At the rev-vdW-DF2 level, adsorbed WCl4 on W(110) shows a shortest bond from adsorbate W to surface W of 2.59 angstrom, a d_min(Cl–W), adsorbate Cl to surface W of 2.55 angstrom and a max. W-Cl bond length (adsorbate) of 2.59 angstrom.